Calculated properties

| formula | system | functional | remark | top filled electronic level, measured from the vacuum level on the side where the atom sits [eV] | E_LUMO vs. vacuum level on the side with the atom [eV] |
|---|---|---|---|---|---|
| Sc single atom on defective free-standing 1H-WSe2 monolayer with a four-atom vacancy (1 W + 3 neighbouring Se) cut from the upper side | at its adsorption site for approach from above, sheet supercell of 77 atoms | r2SCAN+rVV10 | - | -5.08 | -4.72 |
| one Zr atom on free-standing monolayer 1H-MoTe2 with one Te vacancy in the upper face | where it lands from above, in a periodic sheet of 62 atoms | r2SCAN+rVV10 | - | -4.76 | -3.74 |
| In adatom on freestanding pristine 1H-MoS2 monolayer, biaxially stretched by 4% | adsorption geometry, 81-atom sheet under periodic boundary conditions | r2SCAN+rVV10 | the spin state depends on the k-mesh | -4.70 | -4.59 |
| Mg single atom on defective free-standing 1H-MoSe2 monolayer with a four-atom vacancy (1 Mo + 3 neighbouring Se) cut from the upper side | at its adsorption site for approach from above, sheet supercell of 77 atoms | r2SCAN+rVV10 | - | -5.38 | -4.78 |
| isolated Zr atom on defective free-standing ML 1H-MoSe2 (one V_Se, upper Se sublayer) | at its adsorption site for approach from above, sheet supercell of 80 atoms | r2SCAN+rVV10 | - | -5.15 | -3.78 |
| Cr adatom on freestanding pristine 1H-MoS2 monolayer, biaxially stretched by 6% | adsorption geometry, 81-atom sheet under periodic boundary conditions | r2SCAN+rVV10 | the spin state depends on the k-mesh | -5.04 | -4.88 |
| free-standing h-BN monolayer with one six-membered ring removed, plus one Ca adatom | adsorption geometry, 66-atom sheet under periodic boundary conditions | r2SCAN+rVV10 | - | -5.06 | -2.92 |
| Ca single atom on defective free-standing 1H-MoSe2 monolayer with a four-atom vacancy (1 Mo + 3 neighbouring Se) cut from the upper side | at its adsorption site for approach from above, sheet supercell of 77 atoms | HSE06+rVV10 on r2SCAN+rVV10 geometries | - | -5.48 | -4.48 |
| one Cs atom on a free-standing 1H-WS2 sheet with an O impurity on one S site of the upper surface | at its adsorption site for approach from above, sheet supercell of 81 atoms | HSE06+rVV10 on r2SCAN+rVV10 geometries | the spin state depends on the k-mesh | -3.20 | -2.96 |
| single Pb atom on freestanding 1H-WSe2 monolayer with two adjacent Se column vacancies (four Se atoms missing) | adsorption geometry, 77-atom sheet under periodic boundary conditions | HSE06+rVV10 on r2SCAN+rVV10 geometries | - | -5.37 | -4.20 |
| one Ca atom on a free-standing octahedral (1T) PtS2 monolayer missing one S atom from its upper face | at its adsorption site for approach from above, sheet supercell of 47 atoms | r2SCAN+rVV10 | - | -5.13 | -4.46 |
| one Ta atom on free-standing pristine monolayer 1H-WSe2, at 6% biaxial tension | where it lands, in a periodic sheet of 81 atoms | r2SCAN+rVV10 | the spin state depends on the k-mesh | -4.58 | -4.42 |
| Zr adatom on freestanding 1H-MoS2 (monolayer) with one Mo atom substituted by Re | adsorption geometry, 81-atom sheet under periodic boundary conditions | r2SCAN+rVV10 | - | -4.44 | -4.02 |
| one Cd atom on free-standing pristine monolayer 1T-PtS2 | where it lands, in a periodic sheet of 48 atoms | r2SCAN+rVV10 | - | -5.45 | -4.29 |